DFT results

At the DFT-HSE06 level, InAlP2 (I-42d) shows a magnetization M of 0.00 Bohr magnetons per atom. According to r2SCAN+rVV10, Ac6IrO12 (actinium iridium oxide) (R-3, No. 148) (remark: the magnetic order is undecided) has a magnetization M of 0.16 Bohr magnetons per atom. According to DFT-r2SCAN, intermetallic TiCoPt (Cmcm, No. 63) has a magnetization M of 0.00 Bohr magnetons per atom. At the DFT-r2SCAN level, intermetallic Y2Fe2Co15 (R-3m, No. 166) shows a magnetization M of 1.60 Bohr magnetons per atom. At the r2SCAN+rVV10 level, Sr2YCu3O7 (strontium yttrium copper oxide) (Pmmm, No. 47) shows a magnetization M of 0.00 Bohr magnetons per atom. According to DFT-r2SCAN, Hf3N (hafnium nitride) (Cmmm, No. 65) has a magnetization M of 0.00 Bohr magnetons per atom. At the DFT-HSE06 level, MgSnN2 (I41/amd) shows a magnetization M of 0.00 Bohr magnetons per atom. At the DFT-r2SCAN level, La4Ni3Ge (Pmm2) shows a magnetization M of 0.00 Bohr magnetons per atom. At the DFT-r2SCAN level, KCdAs (P63/mmc) shows a magnetization M of 0.00 Bohr magnetons per atom. At the r2SCAN+rVV10 level, LaMnSb2 (P4/nmm) (remark: the magnetic order is undecided) shows a magnetization M of 0.00 Bohr magnetons per atom. According to DFT-r2SCAN, AgMg3Al4(HPO4)4(PO4)4·8H2O (P1, No. 1) (remark: the magnetic order is undecided) has a magnetization M of 0.01 Bohr magnetons per atom. At the DFT-r2SCAN level, μ-Co7Nb6 (R-3m, No. 166) (remark: the magnetic order is undecided) shows a magnetization M of 0.00 Bohr magnetons per atom. At the DFT-r2SCAN level, Sc5As2Se (Pnma, No. 62) shows a magnetization M of 0.00 Bohr magnetons per atom. At the DFT-r2SCAN level, BaAl2Si2 (barium aluminum silicide) (P-3m1, No. 164) shows a magnetization M of 0.00 Bohr magnetons per atom. According to r2SCANh, VIn7Cu8Se8S8 (C2, No. 5) has a magnetization M of 0.06 Bohr magnetons per atom. According to r2SCAN+rVV10, Cd3TeSe2 (Cc, No. 9) has a magnetization M of 0.00 Bohr magnetons per atom. According to DFT-r2SCAN, Ta6C5 (tantalum carbide) (C2/m, No. 12) has a magnetization M of 0.00 Bohr magnetons per atom. According to r2SCAN0, Ca26MnO27 (Fm-3m) (remark: the magnetic order is undecided) has a magnetization M of 0.09 Bohr magnetons per atom. According to DFT-r2SCAN, Y11Al20MoO48 (F222) has a magnetization M of 0.04 Bohr magnetons per atom. According to r2SCAN+rVV10, hexagonal Bi2Ge2Te5 has a magnetization M of 0.00 Bohr magnetons per atom. According to DFT-r2SCAN, intermetallic LiCo8Ni23 (P4/mmm, No. 123) has a magnetization M of 1.01 Bohr magnetons per atom. According to r2SCAN+rVV10, AgCdInS3 (silver cadmium indium sulfide) (C222, No. 21) has a magnetization M of 0.00 Bohr magnetons per atom. According to HSEsol, Mg8AlSn7As16 (magnesium aluminum tin arsenide) (I-4, No. 82) has a magnetization M of 0.00 Bohr magnetons per atom. According to DFT-r2SCAN, Zn2Mn6CN (P4/mmm, No. 123) (remark: the magnetic order is undecided) has a magnetization M of 0.58 Bohr magnetons per atom. According to r2SCAN+U, Cu7ZnCr8O32 (copper zinc chromium oxide) (P-1, No. 2) has a magnetization M of 0.02 Bohr magnetons per atom. According to DFT-HSE06, Pb2K2Ge2O7 (P-3, No. 147) has a magnetization M of 0.00 Bohr magnetons per atom. At the DFT-r2SCAN level, Zn2FeAl3O8 (zinc iron aluminum oxide) (R-3m, No. 166) shows a magnetization M of 0.00 Bohr magnetons per atom. According to r2SCAN+U, Sr3Fe2O5 (Immm) has a magnetization M of 0.00 Bohr magnetons per atom. At the r2SCAN0 level, Pt7Ca8CF48 (R-3, No. 148) shows a magnetization M of 0.00 Bohr magnetons per atom. According to DFT-r2SCAN, Fe2Co3Ge (iron cobalt germanide) (Immm, No. 71) has a magnetization M of 1.82 Bohr magnetons per atom. At the DFT-r2SCAN level, ScZr2N2 (R-3m) shows a magnetization M of 0.09 Bohr magnetons per atom. According to DFT-r2SCAN, Zn2HfO4 (C2/m) has a magnetization M of 0.00 Bohr magnetons per atom.